Simulation summary

Q: What does r2SCAN give for ZrN in P63/mmc (-0.5% biaxial strain in the (11-20) plane)?
A: The average DOS within approximately ±0.2 eV of the Fermi level is 0.259 states/eV per atom, the energy difference ΔE with respect to the unstrained lattice is 1.166 meV per atom and the mean in-plane normal stress in the tension-positive convention is -2.909 GPa.

Q: What does revPBE give for hexagonal manganese selenide (MnSe) in P6$_3$/mmc (remark: not the ground state; doubtful)?
A: The average DOS within approximately ±0.2 eV of the Fermi level is 0.723 states/eV per atom and the mean Fermi speed is 4.001 10⁵ m/s.

Task: estimate the HSE06 result for tetragonal strontium titanium lead oxide (Sr$_2$TiPbO$_6$) in P4/mmm.
Answer: calculated E$_g$ 1.58 eV

Task: estimate the Stillinger-Weber (force field) result for CdZnSSe in Pmc21 (-1.2% uniaxial strain along [010]).
Answer: cell volume per atom 23.6 Å³/atom

Task: estimate the r2SCAN result for monoclinic TiSiO$_4$ in P2 ((001)-plane biaxial strain: -1.5%, cell clamped out of plane) (remark: doubtful).
Answer: CBM effective mass 5.94 mₑ

Task: estimate the PBE result for DyCo2Ni in R-3m.
Answer: cell volume per atom 14.3 Å³/atom

Q: What does PBEsol give for tetragonal ordered W$_{0.5}$Mo$_{0.5}$O$_3$ in P4mm (pressurized to 6 GPa)?
A: The minimum optical phonon frequency ω$_{min}$ at the Γ point (imaginary modes negative) is -306.9 cm^-1.

Task: estimate the vdW-DF-cx result for MoReSe4 in P-6m2.
Answer: magnetization M 0.05 μB per atom

Task: estimate the PBE result for orthorhombic Ru$_2$Ba$_2$N$_3$F$_3$ in Fmm2 (-0.8% [100] uniaxial strain).
Answer: d$_{max}$ from Ru to its first coordination shell 1.864 Å and strain averaged over the two transverse directions 0.338 %

Q: What does r²SCAN+rVV10 give for HfZrTiS6 in P3m1?
A: The average DOS within approximately ±0.2 eV of the Fermi level is 0.291 states/eV per atom.

Q: What does WC give for orthorhombic lead strontium ruthenium oxide (PbSrRu$_2$O$_6$) in Amm2?
A: The average DOS within approximately ±0.2 eV of the Fermi level is 0.580 states/eV per atom.

Q: What does r2SCAN give for CoNiSn2 in Pnnm (remark: doubtful: it includes the strain energy of another functional's geometry)?
A: The E$_f$ is -0.05 eV per atom.

Q: What does LDA give for tetragonal strontium zirconium niobium oxide (Sr$_2$ZrNbO$_6$) in P4/mmm (pressurized to 4 GPa)?
A: The cell volume per atom is 13.0 Å³/atom.

Task: estimate the vdW-DF-cx result for a sheet of SnPt2S2Te3Se (+1.2% uniaxial strain along a shortest lattice vector).
Answer: calculated E$_g$ 1.20 eV

Task: estimate the LDA result for Ca2CdSnCl8 in P4mm.
Answer: CBM effective mass 0.43 mₑ

Task: estimate the LDA result for rhombohedral intermetallic PdAu in R$\bar{3}$m (biaxial ε$_∥$ = +3.6%, (10$\bar{1}$0) plane).
Answer: cell volume per atom 15.8 Å³/atom

Q: What does HSE06 give for an ultrathin sheet of Cd$_2$PI (remark: doubtful)?
A: The ionization potential is 4.67 eV.

Task: estimate the BLYP result for monoclinic intermetallic Au$_2$CuSn$_3$ in C2/m ((100)-plane biaxial strain: -3.6%, cell clamped out of plane).
Answer: average DOS within approximately ±0.4 eV of the Fermi level 0.388 states/eV per atom, energy difference ΔE with respect to the unstrained lattice 25.80 meV per atom and mean in-plane normal stress in the tension-positive convention -5.359 GPa

Q: What does PBEsol give for tetragonal lanthanum nickel zinc antimonide (La$_2$NiZnSb$_4$) in P$\bar{4}$m2?
A: The E$_f$ is -0.75 eV per atom.

Task: estimate the PW91 result for cubic barium lithium osmium oxide (Ba$_2$LiOsO$_6$) in Fm$\bar{3}$m.
Answer: average DOS within approximately ±0.2 eV of the Fermi level 0.518 states/eV per atom

Q: What does PBEsol give for monoclinic ordered In$_{0.5}$Al$_{0.25}$Ga$_{0.25}$P$_{0.75}$As$_{0.25}$ in Cm (remark: without LO-TO splitting)?
A: The highest optical phonon frequency at Γ is 420 cm^-1.

Task: estimate the PBEsol result for SnGe3Si2N8 in Pm (+0.8% uniaxial strain along [100]) (remark: doubtful).
Answer: harmonic mean of the directional hole effective masses 1.694 mₑ

Q: What does LDA give for rhombohedral hafnium tin oxide (HfSnO$_4$) in R$\bar{3}$m?
A: The calculated minimum direct band gap is 2.607 eV.

Task: estimate the PET-MAD-S 1.6 (machine-learned potential) result for tetragonal intermetallic Pt$_3$Ni$_3$Sn$_2$ in P$\bar{4}$m2 (-1.6% [110] uniaxial strain).
Answer: energy difference ΔE with respect to the unstrained lattice 2.589 meV per atom and uniaxial stress σ (positive in tension) -3.654 GPa